compound, space group, case, method, remark, result
Pb2ZrTiO6, P4mm, "Sb substituting for Ti, 1 in 4", PBEsol, -, total spin moment m_s of the cell 0.926 μ_B; largest local spin magnetic moment μ_spin 0.211 μ_B
Hf4ZrS10, -, "As substituting for S (site 3 of 3) in a sheet, 10% As", PW91, doubtful, total spin moment m_s of the cell 0.194 μ_B; largest local spin magnetic moment μ_spin 0.038 μ_B
MgB2TiO6, #148, "Sc incorporated on the Ti sublattice (Sc_Ti), 1 out of 4", PBEsol, -, total spin moment m_s of the cell 0.974 μ_B; largest local spin magnetic moment μ_spin 0.057 μ_B
Na3BiO4, P2/c, "neutral Na vacancy (site 3 of 3), 32-atom cell", r2SCAN, -, total spin moment m_s of the cell 1.002 μ_B; largest local spin magnetic moment μ_spin 0.428 μ_B
ordered MgSn0.5Si0.5N2, #82, "neutral native N interstitial (N_i), calculated in a cell of 32 atoms", LDA, -, total spin moment m_s of the cell 1 μ_B; largest local spin magnetic moment μ_spin 0.353 μ_B
ZnSnN2, #160, "Cu incorporated on the Zn sublattice (Cu_Zn), 1 out of 7", PBEsol, "doubtful: the moment doesn't fit the electron count, so bands are partly filled on this k-mesh", total spin moment m_s of the cell 0.699 μ_B; largest local spin magnetic moment μ_spin 0.255 μ_B
2H-WSe2, -, "Fe incorporated on the W sublattice (Fe_W), 25% Fe doping, +4.5% biaxial strain in the (0001) plane", LDA, "doubtful: the moment doesn't fit the electron count, so bands are partly filled on this k-mesh", total spin moment m_s of the cell 1.557 μ_B; largest local spin magnetic moment μ_spin 1.846 μ_B
ordered Hf0.75Zr0.25O2, #25, "Bi incorporated on the Hf sublattice (Bi_Hf) (site 1 of 2), 1 out of 6", r2SCAN, -, total spin moment m_s of the cell 1 μ_B; largest local spin magnetic moment μ_spin 0.136 μ_B
GeSiN2O, #4, "S incorporated on the N sublattice (S_N) (next to 1 Ge and 2 Si), x_S = 8.33%", PBEsol, -, total spin moment m_s of the cell 1 μ_B; largest local spin magnetic moment μ_spin 0.123 μ_B
GeTi3O8, #21, "N incorporated on the O sublattice (N_O) (site 1 of 3), x_N = 4.17%", LDA, -, total spin moment m_s of the cell 1 μ_B; largest local spin magnetic moment μ_spin 0.719 μ_B
B2SbAs, #115, "neutral As vacancy (V_As), calculated in a cell of 32 atoms", PBEsol, doubtful, total spin moment m_s of the cell 0.931 μ_B
ordered MgSe0.25Te0.75, #8, "neutral Cu at an interstitial site (Cu_i), calculated in a cell of 32 atoms", PBE, "doubtful: the moment doesn't fit the electron count, so bands are partly filled on this k-mesh", total spin moment m_s of the cell 0.778 μ_B; largest local spin magnetic moment μ_spin 0.118 μ_B
cubic BaF2, #225, "Y incorporated on the Ba sublattice (Y_Ba), 1 out of 8", PBEsol, doubtful, total spin moment m_s of the cell 0.111 μ_B; largest local spin magnetic moment μ_spin 0.004 μ_B
Li4GeO4, #63, "vanadium incorporated on the Ge sublattice, 1 out of 4", PBEsol, -, total spin moment m_s of the cell 1 μ_B; largest local spin magnetic moment μ_spin 0.864 μ_B
Cd5Se2Te3, Cm, "Sb substituting for Te (site 1 of 3), 1 in 9", PBE, "doubtful: the moment doesn't fit the electron count, so bands are partly filled on this k-mesh", total spin moment m_s of the cell 0.556 μ_B; largest local spin magnetic moment μ_spin 0.086 μ_B
β-Y2Si2O7, C2/m, "Al substituting for Si, 1 in 6", PBE, -, total spin moment m_s of the cell 1 μ_B; largest local spin magnetic moment μ_spin 0.320 μ_B
Al2CO, #187, "neutral Al vacancy (V_Al) (next to 3 C and 2 O), calculated in a cell of 32 atoms", WC, -, total spin moment m_s of the cell 1 μ_B; largest local spin magnetic moment μ_spin 0.215 μ_B
GeCrTe3, -, "Al incorporated on the Cr sublattice (Al_Cr) in a sheet, x_Al = 25%", PBE, -, total spin moment m_s of the cell 9 μ_B; largest local spin magnetic moment μ_spin 3.297 μ_B
MgInAlO4, R3m, "Hg substituting for Al, 1 in 4", HSE03, doubtful, total spin moment m_s of the cell 1 μ_B
AlIn3O6, R3, "neutral Al vacancy, 40-atom cell", PBE, -, total spin moment m_s of the cell 3 μ_B; largest local spin magnetic moment μ_spin 0.314 μ_B
Sb2Se3, Pnma, "neutral Sb vacancy (5-fold site), 40-atom cell", r²SCANh, "doubtful: the moment doesn't fit the electron count, so bands are partly filled on this k-mesh", total spin moment m_s of the cell 2.499 μ_B; largest local spin magnetic moment μ_spin 0.244 μ_B
GaAlS3, #161, "neutral S antisite on the Al site (S_Al), calculated in a cell of 40 atoms", r²SCAN+D3(BJ)-ATM, -, total spin moment m_s of the cell 1 μ_B; largest local spin magnetic moment μ_spin 0.231 μ_B
ordered PtSTe0.25Se0.75, -, "Ga incorporated on the Pt sublattice (Ga_Pt) (next to 3 S and 3 Se) in a sheet, x_Ga = 8.33%", PBE, doubtful, total spin moment m_s of the cell 0.489 μ_B; largest local spin magnetic moment μ_spin 0.075 μ_B
In3GaO6, R3, "Zn substituting for Ga, 1 in 4", PBE, -, total spin moment m_s of the cell 0.999 μ_B; largest local spin magnetic moment μ_spin 0.101 μ_B